Calculated properties

Within r²SCAN + transition-state theory, O-site vacancy in 1:5 In:Ga amorphous oxide (cation atomic ratio) (180-atom sample no. 4) (remark: a learned potential made the glass; not checked against measurements; corrected for the glass's own relaxation) is found to have a log10 of the defect diffusion coefficient in cm²/s for charge state +2 at 100 °C of -16.3, a log10 of the defect diffusion coefficient in cm²/s for charge state +2 at 200 °C of -13.0, a log10 of the defect diffusion coefficient in cm²/s for charge state +2 at 300 °C of -10.9 and a log10 of the defect diffusion coefficient in cm²/s for charge state +2 at 400 °C of -9.4.

Within r²SCAN + transition-state theory, oxygen vacancy in 1:1:2 amorphous In-Ga-Zn oxide (In:Ga:Zn cation ratio) (162-atom sample no. 4) (remark: a learned potential made the glass; not checked against measurements; corrected for the glass's own relaxation) is found to have a lg(D / cm² s⁻¹) at 100 °C, Fermi level at E$_C$, with trapping at charge 0 of -15.5, a lg(D / cm² s⁻¹) at 200 °C, Fermi level at E$_C$, with trapping at charge 0 of -12.5, a lg(D / cm² s⁻¹) at 300 °C, Fermi level at E$_C$, with trapping at charge 0 of -10.7 and a lg(D / cm² s⁻¹) at 400 °C, Fermi level at E$_C$, with trapping at charge 0 of -9.5.

Within DD-PBE0 + transition-state theory with r²SCAN prefactors, oxygen vacancy in 5:1:6 amorphous In-Ga-Zn oxide (In:Ga:Zn cation ratio) (162-atom sample no. 6) (remark: a learned potential made the glass; not checked against measurements) is found to have a log10 of the defect diffusion coefficient in cm²/s for charge state +2 at 100 °C of -13.4, a log10 of the defect diffusion coefficient in cm²/s for charge state +2 at 200 °C of -10.9, a log10 of the defect diffusion coefficient in cm²/s for charge state +2 at 300 °C of -9.3 and a log10 of the defect diffusion coefficient in cm²/s for charge state +2 at 400 °C of -8.2.

Within r²SCAN + transition-state theory, oxygen vacancy in 2:1:3 amorphous In-Ga-Zn oxide (In:Ga:Zn cation ratio) (162-atom sample no. 6) (remark: a learned potential made the glass; not checked against measurements) is found to have a lg(D / cm² s⁻¹) at 200 °C, Fermi level at E$_C$, with trapping at charge 0 of -13.4.

Within DD-PBE0 + transition-state theory with r²SCAN prefactors, oxygen vacancy (V_O) in low-density amorphous InGaZnO$_4$ (ρ = 4.75 g/cm³) (168-atom sample no. 1) (remark: a learned potential made the glass; not checked against measurements) is found to have a log10 of the defect diffusion coefficient in cm²/s for charge state +2 at 100 °C of -23.1, a log10 of the defect diffusion coefficient in cm²/s for charge state +2 at 200 °C of -18.5, a log10 of the defect diffusion coefficient in cm²/s for charge state +2 at 300 °C of -15.6 and a log10 of the defect diffusion coefficient in cm²/s for charge state +2 at 400 °C of -13.5.

Within HSE06 + transition-state theory with r²SCAN prefactors, hydrogen interstitial defect in amorphous In-Ga-Zn oxide of metal composition In:Ga:Zn = 1:2:1 (171-atom sample no. 8) (remark: a learned potential made the glass; the activation energy is too high, to judge by measurements) is found to have a lg(D / cm² s⁻¹) at 100 °C, Fermi level at E$_C$, with trapping at charge -1 of -23.3, a lg(D / cm² s⁻¹) at 200 °C, Fermi level at E$_C$, with trapping at charge -1 of -18.6, a lg(D / cm² s⁻¹) at 300 °C, Fermi level at E$_C$, with trapping at charge -1 of -15.5 and a lg(D / cm² s⁻¹) at 400 °C, Fermi level at E$_C$, with trapping at charge -1 of -13.3.

oxygen vacancy in 1:3:2 amorphous In-Ga-Zn oxide (In:Ga:Zn cation ratio) (168-atom sample no. 4) was studied in HSE06 + transition-state theory with r²SCAN prefactors (remark: a learned potential made the glass; not checked against measurements; corrected for the glass's own relaxation), where its lg(D / cm² s⁻¹) at 100 °C, Fermi level at E$_C$, with trapping at charge 0 equals -25.0, its lg(D / cm² s⁻¹) at 200 °C, Fermi level at E$_C$, with trapping at charge 0 equals -19.8, its lg(D / cm² s⁻¹) at 300 °C, Fermi level at E$_C$, with trapping at charge 0 equals -16.5 and its lg(D / cm² s⁻¹) at 400 °C, Fermi level at E$_C$, with trapping at charge 0 equals -14.1.

Within HSE06 + transition-state theory with r²SCAN prefactors, O-site vacancy in 1:1 In:Zn amorphous oxide (cation atomic ratio) (162-atom sample no. 1) (remark: a learned potential made the glass; not checked against measurements; corrected for the glass's own relaxation) is found to have a log10 of the defect diffusion coefficient in cm²/s for charge state +2 at 100 °C of -16.3, a log10 of the defect diffusion coefficient in cm²/s for charge state +2 at 200 °C of -13.2, a log10 of the defect diffusion coefficient in cm²/s for charge state +2 at 300 °C of -11.2 and a log10 of the defect diffusion coefficient in cm²/s for charge state +2 at 400 °C of -9.8.

oxygen vacancy in 1:1:4 amorphous In-Ga-Zn oxide (In:Ga:Zn cation ratio) (156-atom sample no. 1) was studied in HSE06 (relaxed in HSE06) + transition-state theory with r²SCAN prefactors (remark: a learned potential made the glass; not checked against measurements; the highest saddle's energy is only estimated), where its lg(D / cm² s⁻¹) at 100 °C, Fermi level at E$_C$, with trapping at charge 0 equals -24.2, its lg(D / cm² s⁻¹) at 200 °C, Fermi level at E$_C$, with trapping at charge 0 equals -19.4, its lg(D / cm² s⁻¹) at 300 °C, Fermi level at E$_C$, with trapping at charge 0 equals -16.3 and its lg(D / cm² s⁻¹) at 400 °C, Fermi level at E$_C$, with trapping at charge 0 equals -14.1.

Within HSE06 + transition-state theory with r²SCAN prefactors, O-site vacancy in 5:1 Ga:Zn amorphous oxide (cation atomic ratio) (174-atom sample no. 7) (remark: a learned potential made the glass; not checked against measurements) is found to have a lg(D / cm² s⁻¹) at 100 °C, Fermi level at E$_C$, with trapping at charge 0 of -29.1, a lg(D / cm² s⁻¹) at 200 °C, Fermi level at E$_C$, with trapping at charge 0 of -23.2, a lg(D / cm² s⁻¹) at 300 °C, Fermi level at E$_C$, with trapping at charge 0 of -19.3 and a lg(D / cm² s⁻¹) at 400 °C, Fermi level at E$_C$, with trapping at charge 0 of -16.6.

Within HSE06 + transition-state theory with r²SCAN prefactors, hydrogen interstitial defect in amorphous In-Ga-Zn oxide of metal composition In:Ga:Zn = 2:2:1 (168-atom sample no. 6) (remark: a learned potential made the glass; the activation energy is too high, to judge by measurements; corrected for the glass's own relaxation) is found to have a log10 of the defect diffusion coefficient in cm²/s for charge state +1 at 100 °C of -18.6, a log10 of the defect diffusion coefficient in cm²/s for charge state +1 at 200 °C of -15.0, a log10 of the defect diffusion coefficient in cm²/s for charge state +1 at 300 °C of -12.6 and a log10 of the defect diffusion coefficient in cm²/s for charge state +1 at 400 °C of -10.9.

an O vacancy in amorphous In2O3 (180-atom sample no. 5) was studied in HSE06 (relaxed in HSE06) + transition-state theory with r²SCAN prefactors (remark: a learned potential made the glass; not checked against measurements), where its log10 of the defect diffusion coefficient in cm²/s for charge state +2 at 100 °C equals -16.9, its log10 of the defect diffusion coefficient in cm²/s for charge state +2 at 200 °C equals -13.7, its log10 of the defect diffusion coefficient in cm²/s for charge state +2 at 300 °C equals -11.6 and its log10 of the defect diffusion coefficient in cm²/s for charge state +2 at 400 °C equals -10.1.

Within DD-PBE0 + transition-state theory with r²SCAN prefactors, oxygen vacancy in 1:4:1 amorphous In-Ga-Zn oxide (In:Ga:Zn cation ratio) (174-atom sample no. 6) (remark: a learned potential made the glass; not checked against measurements; the highest saddle's energy is only estimated) is found to have a log10 of the defect diffusion coefficient in cm²/s for charge state +2 at 100 °C of -24.9, a log10 of the defect diffusion coefficient in cm²/s for charge state +2 at 200 °C of -20.0, a log10 of the defect diffusion coefficient in cm²/s for charge state +2 at 300 °C of -16.8 and a log10 of the defect diffusion coefficient in cm²/s for charge state +2 at 400 °C of -14.5.

Within DD-PBE0 + transition-state theory with r²SCAN prefactors, hydrogen interstitial defect in amorphous In-Ga-Zn oxide of metal composition In:Ga:Zn = 4:1:1 (174-atom sample no. 2) (remark: a learned potential made the glass; the activation energy is too high, to judge by measurements) is found to have a log10 of the defect diffusion coefficient in cm²/s for charge state +1 at 100 °C of -18.4, a log10 of the defect diffusion coefficient in cm²/s for charge state +1 at 200 °C of -14.9, a log10 of the defect diffusion coefficient in cm²/s for charge state +1 at 300 °C of -12.6 and a log10 of the defect diffusion coefficient in cm²/s for charge state +1 at 400 °C of -11.0.

Within HSE06 (relaxed in HSE06) + transition-state theory with r²SCAN prefactors, O-site vacancy in 1:1 Ga:Zn amorphous oxide (cation atomic ratio) (162-atom sample no. 5) (remark: a learned potential made the glass; not checked against measurements; a lower path may be missing) is found to have a lg(D / cm² s⁻¹) at 100 °C, Fermi level at E$_C$, with trapping at charge 0 of -27.3, a lg(D / cm² s⁻¹) at 200 °C, Fermi level at E$_C$, with trapping at charge 0 of -21.7, a lg(D / cm² s⁻¹) at 300 °C, Fermi level at E$_C$, with trapping at charge 0 of -18.1 and a lg(D / cm² s⁻¹) at 400 °C, Fermi level at E$_C$, with trapping at charge 0 of -15.6.

Within HSE06 + transition-state theory with r²SCAN prefactors, interstitial hydrogen in amorphous indium gallium oxide (In:Ga = 1:1) (180-atom sample no. 4) (remark: a learned potential made the glass; the activation energy is too high, to judge by measurements) is found to have a log10 of the defect diffusion coefficient in cm²/s for charge state +1 at 100 °C of -18.6, a log10 of the defect diffusion coefficient in cm²/s for charge state +1 at 200 °C of -14.9, a log10 of the defect diffusion coefficient in cm²/s for charge state +1 at 300 °C of -12.5 and a log10 of the defect diffusion coefficient in cm²/s for charge state +1 at 400 °C of -10.8.

O-site vacancy in 2:1 Ga:Zn amorphous oxide (cation atomic ratio) (168-atom sample no. 3) was studied in HSE06 + transition-state theory with r²SCAN prefactors (remark: a learned potential made the glass; not checked against measurements), where its log10 of the defect diffusion coefficient in cm²/s for charge state +2 at 100 °C equals -25.1, its log10 of the defect diffusion coefficient in cm²/s for charge state +2 at 200 °C equals -19.8, its log10 of the defect diffusion coefficient in cm²/s for charge state +2 at 300 °C equals -16.4 and its log10 of the defect diffusion coefficient in cm²/s for charge state +2 at 400 °C equals -14.0.

Within r²SCAN + transition-state theory, O-site vacancy in 1:5 Ga:Zn amorphous oxide (cation atomic ratio) (150-atom sample no. 6) (remark: a learned potential made the glass; not checked against measurements; corrected for the glass's own relaxation) is found to have a lg(D / cm² s⁻¹) at 100 °C, Fermi level at E$_C$, with trapping at charge 0 of -18.2, a lg(D / cm² s⁻¹) at 200 °C, Fermi level at E$_C$, with trapping at charge 0 of -14.7, a lg(D / cm² s⁻¹) at 300 °C, Fermi level at E$_C$, with trapping at charge 0 of -12.4 and a lg(D / cm² s⁻¹) at 400 °C, Fermi level at E$_C$, with trapping at charge 0 of -10.8.

oxygen vacancy in 2:3:1 amorphous In-Ga-Zn oxide (In:Ga:Zn cation ratio) (174-atom sample no. 3) was studied in HSE06 + transition-state theory with r²SCAN prefactors (remark: a learned potential made the glass; not checked against measurements), where its lg(D / cm² s⁻¹) at 100 °C, Fermi level at E$_C$, with trapping at charge 0 equals -20.7, its lg(D / cm² s⁻¹) at 200 °C, Fermi level at E$_C$, with trapping at charge 0 equals -16.9, its lg(D / cm² s⁻¹) at 300 °C, Fermi level at E$_C$, with trapping at charge 0 equals -14.4 and its lg(D / cm² s⁻¹) at 400 °C, Fermi level at E$_C$, with trapping at charge 0 equals -12.7.

an O vacancy in amorphous Ga-Zn oxide (Ga:Zn = 1:2) (mean over samples) was studied in HISS + transition-state theory with r²SCAN prefactors (remark: a learned potential made the glass; not checked against measurements), where its lg(D / cm² s⁻¹) at 100 °C, Fermi level at E$_C$, with trapping at charge 0 equals -33.7, its lg(D / cm² s⁻¹) at 200 °C, Fermi level at E$_C$, with trapping at charge 0 equals -26.6, its lg(D / cm² s⁻¹) at 300 °C, Fermi level at E$_C$, with trapping at charge 0 equals -22.0 and its lg(D / cm² s⁻¹) at 400 °C, Fermi level at E$_C$, with trapping at charge 0 equals -18.8.

oxygen vacancy in 3:1:1 amorphous In-Ga-Zn oxide (In:Ga:Zn cation ratio) (168-atom sample no. 3) was studied in HISS + transition-state theory with r²SCAN prefactors (remark: a learned potential made the glass; not checked against measurements; the highest saddle's energy is only estimated), where its log10 of the defect diffusion coefficient in cm²/s for charge state +2 at 100 °C equals -22.0, its log10 of the defect diffusion coefficient in cm²/s for charge state +2 at 200 °C equals -17.3, its log10 of the defect diffusion coefficient in cm²/s for charge state +2 at 300 °C equals -14.3 and its log10 of the defect diffusion coefficient in cm²/s for charge state +2 at 400 °C equals -12.3.

amorphous Ga$_2$O$_3$ with an O vacancy (180-atom sample no. 3) was studied in HISS + transition-state theory with r²SCAN prefactors (remark: a learned potential made the glass; not checked against measurements), where its log10 of the defect diffusion coefficient in cm²/s for charge state +2 at 100 °C equals -25.7, its log10 of the defect diffusion coefficient in cm²/s for charge state +2 at 200 °C equals -20.7, its log10 of the defect diffusion coefficient in cm²/s for charge state +2 at 300 °C equals -17.4 and its log10 of the defect diffusion coefficient in cm²/s for charge state +2 at 400 °C equals -15.1.

Within HSE06 + transition-state theory with r²SCAN prefactors, interstitial hydrogen in amorphous indium zinc oxide (In:Zn = 1:3) (153-atom sample no. 5) (remark: a learned potential made the glass; the activation energy is too high, to judge by measurements; the highest saddle's energy is only estimated) is found to have a log10 of the defect diffusion coefficient in cm²/s for charge state +1 at 100 °C of -19.6, a log10 of the defect diffusion coefficient in cm²/s for charge state +1 at 200 °C of -15.8, a log10 of the defect diffusion coefficient in cm²/s for charge state +1 at 300 °C of -13.4 and a log10 of the defect diffusion coefficient in cm²/s for charge state +1 at 400 °C of -11.6.

Within HSE06 (relaxed in HSE06) + transition-state theory with r²SCAN prefactors, an O vacancy in amorphous In-Ga-Zn oxide (In:Ga:Zn = 5:1:3) (168-atom sample no. 2) (remark: a learned potential made the glass; not checked against measurements; the highest saddle's energy is only estimated; corrected for the glass's own relaxation) is found to have a log10 of the defect diffusion coefficient in cm²/s for charge state +2 at 100 °C of -18.0, a log10 of the defect diffusion coefficient in cm²/s for charge state +2 at 200 °C of -14.6, a log10 of the defect diffusion coefficient in cm²/s for charge state +2 at 300 °C of -12.4 and a log10 of the defect diffusion coefficient in cm²/s for charge state +2 at 400 °C of -10.9.